the nonpolar orthorhombic Pbcn polymorph of HfO₂ at cation fractions of 6.25% La and 3.12% W (relaxed lattice parameters and positions (zero stress), one Hf₂₉La₂WO₆₄ SQS, no configurational averaging) was studied in r2SCAN+rVV10 (remark: not checked against measurements), where its energy relative to the polar Pca21 phase equals 52.0 meV per formula unit.

vacancy-compensated Sb-doped HfO₂ in the antipolar Pbca structure, 18.8% Sb on cation sites, 4.69% V_O on O sites (relaxed lattice parameters and positions (zero stress), one Hf₂₆Sb₆O₆₁ SQS, no configurational averaging) was studied in DFT-LDA (remark: not checked against measurements; a more distorted form of the stress-free antipolar phase is lower), where its energy relative to the polar Pca21 phase equals 7.6 meV per formula unit.

Within GGA-PBEsol, tetragonal (P42/nmc) Hf0.5Zr0.5O2 with Ca on 3.12% of the cation sites, compensating vacancies on 1.56% of the O sites and uncompensated vacancies on 1.56% of the O sites (stress-free, one quasi-random Zr16Hf15CaO62 cell) (remark: the same calculation in r2SCAN+rVV10 missed its lab check) is found to have an energy relative to the polar Pca21 phase of 29.1 meV per formula unit.

Within r2SCAN+rVV10, Ga-doped orthorhombic Pbcn HfO₂ with 18.8% of cation sites doped and charge-compensating O vacancies on 4.69% of O sites (relaxed lattice parameters and positions (zero stress), one Hf₂₆Ga₆O₆₁ SQS, no configurational averaging) (remark: not checked against measurements) is found to have an energy relative to the polar Pca21 phase of 26.9 meV per formula unit.

Within r2SCAN meta-GGA, monoclinic (P21/c) ZrO2 with Al on 6.25% of the cation sites, Y on 6.25% of the cation sites and compensating vacancies on 3.12% of the O sites (stress-free, one quasi-random Zr28Al2Y2O62 cell) (remark: not checked against measurements; a more distorted form of the stress-free polar phase is lower) is found to have an energy relative to the polar Pca21 phase of -51.1 meV per formula unit.

Within r2SCAN+rVV10, monoclinic P21/c ZrO₂ with 6.25% cation-site Sm doping and 1.56% of O sites vacant for charge compensation (relaxed lattice parameters and positions (zero stress), one Zr₃₀Sm₂O₆₃ SQS, no configurational averaging) (remark: not checked against measurements) is found to have an energy relative to the polar Pca21 phase of -18.3 meV per formula unit.

monoclinic (P21/c) ZrO₂:Ce, 6.25% cation substitution, dopants in successive adjacent cation planes perpendicular to the polar phase's c direction (no external stress, supercell composition Zr₃₀Ce₂O₆₄) was studied in GGA-PBEsol (remark: not checked against measurements), where its energy relative to the polar Pca21 phase equals -37.8 meV per formula unit.

monoclinic P21/c Hf₀.₅Zr₀.₅O₂ with 12.5% cation-site Er doping and 3.12% of O sites vacant for charge compensation (relaxed lattice parameters and positions (zero stress), one Hf₁₄Zr₁₄Er₄O₆₂ SQS, no configurational averaging) was studied in r2SCAN meta-GGA (remark: not checked against measurements), where its energy relative to the polar Pca21 phase equals -30.3 meV per formula unit.

non-polar orthorhombic (Pbcn) Hf0.25Zr0.75O2 (stress-free, one quasi-random Zr24Hf8O64 cell) was studied in r2SCAN meta-GGA (remark: not checked against measurements), where its energy relative to the polar Pca21 phase equals 59.0 meV per formula unit.

Within GGA-PBEsol, tin-doped Hf₀.₅Zr₀.₅O₂ in the non-polar orthorhombic Pbcn structure, with Sn on 6.25% of cation sites and uncompensated V_O on 3.12% of O sites (relaxed lattice parameters and positions (zero stress), one Hf₁₅Zr₁₅Sn₂O₆₂ SQS, no configurational averaging) (remark: not checked against measurements) is found to have an energy relative to the polar Pca21 phase of 115.8 meV per formula unit.

gadolinium and tantalum co-doped tetragonal-phase ZrO₂ (P42/nmc), at 6.25% and 6.25% of cation sites, respectively (relaxed lattice parameters and positions (zero stress), one Zr₂₈Gd₂Ta₂O₆₄ SQS, no configurational averaging) was studied in r2SCAN+rVV10 (remark: this method missed its lab check), where its energy relative to the polar Pca21 phase equals 14.1 meV per formula unit.

Within HSE06 on r2SCAN+rVV10 geometries, monoclinic P21/c ZrO₂ with 18.8% cation-site Yb doping and 4.69% of O sites vacant for charge compensation (relaxed lattice parameters and positions (zero stress), one Zr₂₆Yb₆O₆₁ SQS, no configurational averaging) (remark: not checked against measurements; the polar phase is strongly distorted; the monoclinic phase is strongly distorted) is found to have an energy relative to the polar Pca21 phase of -34.5 meV per formula unit.